r²SCAN ΔSCF on HSE06 geometries gives an N atom (bonded to 2 Si at 1.64 to 1.66 Å with an angle of 152°; 0.0 Å from the defect's centre; 3.5 Å into the amorphous Si3N4 from the interface at the N face (000-1) of Al0.25Ga0.75N) at an N dangling bond (backed by two Si) (charge -1; 3.5 Å into the amorphous Si3N4 from the interface at the N face (000-1) of Al0.25Ga0.75N) in a stack of Si3N4 on the polar faces of Al0.25Ga0.75N (remark: atoms' shifts narrowly missed their lab check; one small model of the interface; includes this model's interface dipole) a ΔE_B(N 1s) with respect to the mean E_B inside the Al0.25Ga0.75N without the defect of -2.16 eV. HSE06 ΔSCF predicts that an N atom (bonded to 1 H at 1.02 Å and 2 Si at 1.72 to 1.74 Å; bonded to the added H; 0.1 Å into the amorphous Si3N4 from the interface) at interstitial H (charge +1; 0.9 Å into the amorphous Si3N4 from the interface) in a stack of Si3N4/Si(001) (remark: atoms' shifts narrowly missed their lab check; one small model of the interface; a bond of the stack has broken) has a N 1s BE shift (reference: mean peak position inside the amorphous Si3N4, defect absent) of 0.21 eV. r²SCAN ΔSCF on r²SCAN+rVV10 geometries predicts that an N atom (in C2H6N; bonded to 2 C, and to 2 Cu of the surface) of the adsorbed product of the step Ta(NMe2)5 → Ta(NMe2)4* + NMe2* on bare Cu(111) slab (surface coverage 1.14 nm⁻²) (remark: not checked against measurements; the product may have lower forms; the hole is probably overscreened in this small cell) has a core-level N 1s binding-energy shift (relative to N bonded to 2 C and Ta in gaseous Ta(NMe2)5, a mean over 5 such atoms, after adding the adsorbate-free surface's work function) of -0.18 eV and a final-state (screening) part of the N 1s shift (relative to N bonded to 2 C and Ta in gaseous Ta(NMe2)5, a mean over 5 such atoms, after adding the adsorbate-free surface's work function) of -2.26 eV. PBEsol ΔSCF on HSE06 geometries gives an N atom (bonded to 1 H at 1.01 Å, 1 Al at 1.90 Å and 2 Ga at 1.97 Å; bonded to the added H; 6.4 Å into the Al0.25Ga0.75N from the interface at the N face (000-1) of Al0.25Ga0.75N) at interstitial H (charge +1; 5.4 Å into the Al0.25Ga0.75N from the interface at the N face (000-1) of Al0.25Ga0.75N) in a stack of Al2O3 film on the Al0.25Ga0.75N(0001) substrate (remark: atoms' shifts narrowly missed their lab check; one small model of the interface; the glass has partly ordered) a N 1s core-level shift relative to the same atom in the defect-free structure of 1.20 eV, an initial-state contribution to the N 1s core-level shift relative to the same atom without the defect of 0.83 eV and a N 1s ΔBE, final-state part (with defect minus without, same atom) of 0.37 eV. r²SCAN ΔSCF on r²SCAN+rVV10 geometries gives an N atom (bonded to 2 H and C, and to Hf of the surface; donating an H bond to O) of intact adsorbed tBuNH2 on hydroxylated (-111) surface of monoclinic HfO2 with 2.3 terminal and 2.3 bridging OH groups per nm² (surface coverage 0.76 nm⁻²) (remark: not checked against measurements) a core-level N 1s binding-energy shift (relative to N bonded to 2 H and C in gaseous tBuNH2) of -0.36 eV, an initial-state part of the N 1s shift (relative to N bonded to 2 H and C in gaseous tBuNH2) of 1.31 eV and a final-state (screening) part of the N 1s shift (relative to N bonded to 2 H and C in gaseous tBuNH2) of -1.67 eV. RPBE ΔSCF on r²SCAN+rVV10 geometries gives an N atom (bonded to 2 C and Al; one of 3 alike) of intact adsorbed Al(NMe2)3 on 0.25 ML O(fcc)/Ir(111)-(2×2) (surface coverage 0.98 nm⁻²) (remark: not checked against measurements) a core-level N 1s binding-energy shift (relative to N bonded to 2 C and Al in gaseous Al(NMe2)3, after adding the adsorbate-free surface's work function) of -0.16 eV. PBEsol ΔSCF on r²SCAN geometries predicts that B on Ga's site next to interstitial Be in wurtzite GaN (P63mc) (charge +2, atom: N with 1 B at 1.55 Å, 1 Be at 1.86 Å and 3 Ga at 2.07 to 2.22 Å, 1.6 Å from the defect) (remark: such values missed their lab check) has a ΔE_B(N 1s) relative to the perfect crystal of 1.52 eV. HSE06 ΔSCF on r²SCAN geometries predicts that the nitrogen–nitrogen complex (N_{B}–N_{B}) in hexagonal BN (at the measured lattice, charge 0, atom: N with 3 N at 1.46 to 1.52 Å, part of the defect) (remark: such values missed their lab check) has a ΔE_B(N 1s) relative to the perfect crystal of 3.63 eV. PBEsol ΔSCF on r²SCAN+rVV10 geometries predicts that an N atom (bonded to C and W; accepting an H bond from O) of intact adsorbed W(NtBu)2(NMe2)2 on amorphous Al2O3 with 7.2 OH per nm² (coverage 0.45 per nm²) (remark: not checked against measurements; one small patch, and a learned potential made the glass; the surface is metastable, as it has a lower form; at best metastable, as a reacted form is lower) has a core-level N 1s binding-energy shift (relative to N bonded to C and W in gaseous W(NtBu)2(NMe2)2) of 0.20 eV. r²SCAN ΔSCF on HSE06 geometries predicts that an N atom (bonded to 3 Si at 1.70 to 1.78 Å; 1.8 Å from the defect's centre; 3.7 Å into the amorphous Si3N4 from the interface at the N face (000-1) of GaN) at a Si dangling bond (backed by three N) (charge 0; spin moment 1 μB; 5.1 Å into the amorphous Si3N4 from the interface at the N face (000-1) of GaN) in a stack of GaN/Si3N4 heterostructure formed on the polar surfaces of GaN (remark: atoms' shifts narrowly missed their lab check; one small model of the interface; the mean of any spin-split line) has a N 1s core-level shift relative to the same atom in the defect-free structure of -0.07 eV. HSE06 ΔSCF on r²SCAN+rVV10 geometries gives an N atom (in C12H29HfN3; bonded to 2 C and Hf; N-C 1.38 to 1.46 Å, N-Hf 2.10 Å) of the adsorbed product of the step O-Hf(NEt2)3* + H → O-Hf(NEt2)2(NEtCHMe)* + H2 (earlier: Hf(NEt2)4 binds at O-H and loses NEt2 as HNEt2) on α-cristobalite SiO2(101) with 4.9 single silanols per nm² (coverage 0.61 per nm²) (remark: not checked against measurements; the product may have lower forms) a N 1s BE shift from N bonded to 2 C and Hf in gas-phase TDEAH precursor of 0.73 eV. r²SCAN ΔSCF on r²SCAN+rVV10 geometries gives an N atom (in C2H6N; bonded to 2 C, and to In of the surface) of the adsorbed product of the step SiMe3(NMe2) → SiMe3* + NMe2* on pristine InAs(110) (surface coverage 0.64 nm⁻²) (remark: not checked against measurements; the product may have lower forms) a XPS chemical shift of N 1s with respect to N bonded to 2 C and one Si in gaseous (dimethylamino)trimethylsilane of -2.18 eV, an initial-state N 1s CLS (ref.: N bonded to 2 C and Si in gas-phase DMATMS) of 0.16 eV and a final-state contribution to the N 1s core-level shift relative to N bonded to 2 C and Si in gas-phase SiMe3(NMe2) of -2.34 eV. HSE06 ΔSCF on r²SCAN+rVV10 geometries gives an N atom (bonded to 2 C and Ta, and to Si of the surface; N-C 1.48 Å, N-Ta 2.47 Å, N-surface Si 1.89 Å) of intact adsorbed Ta(NMe2)5 on bare Si(100), with buckled dimers (p(2×2)) (coverage 0.85 per nm²) (remark: not checked against measurements; partly dissociated, with a bond stretched by over 18%; at best metastable, as a reacted form is lower) a N 1s BE shift, ref. N bonded to 2 C and Ta in gaseous Ta(NMe2)5, averaged over 5 such atoms of 1.86 eV. PBEsol ΔSCF on r²SCAN+rVV10 geometries predicts that an N atom (bonded to 2 C and Hf, and to Al of the surface; one of 2 alike) of intact adsorbed Hf(NMe2)4 on (0001)-oriented AlN with three-quarters of a monolayer of fluorine atoms, referenced to the topmost aluminum layer (surface coverage 1.00 nm⁻²) (remark: not checked against measurements; the slab has an unscreened polarization field; partly dissociated, with a bond stretched by over 18%; a bond of the surface opens) has a core-level shift (CLS) of N 1s referenced to the N atom with 2 C and one Hf as nearest neighbors in an isolated Hf(NMe2)4 molecule of 1.61 eV. r²SCAN ΔSCF on HSE06 geometries predicts that an N atom (bonded to 2 Si at 1.61 Å with an angle of 122°; 3.3 Å from the defect's centre; 6.4 Å into the amorphous Si3N4 from the other interface) at interstitial Si (charge -2; 5.8 Å into the amorphous Si3N4 from the interface) in a stack of Si3N4 with an overlayer of SiO2 (remark: atoms' shifts narrowly missed their lab check; one small model of the interface; includes a wider rearrangement of the stack; a bond of the stack has broken) has a N 1s BE shift (reference: mean peak position inside the amorphous Si3N4, defect absent) of -3.31 eV. RPBE ΔSCF on r²SCAN+rVV10 geometries gives an N atom (bonded to 2 C and Zr, and to Ru of the surface; one of 2 alike) of intact adsorbed ZrCp(NMe2)3 on pristine RuAl(110) (surface coverage 1.00 nm⁻²) (remark: not checked against measurements) a core-level N 1s binding-energy shift (relative to N bonded to 2 C and Zr in gaseous ZrCp(NMe2)3, a mean over 3 such atoms, after adding the adsorbate-free surface's work function) of 0.53 eV.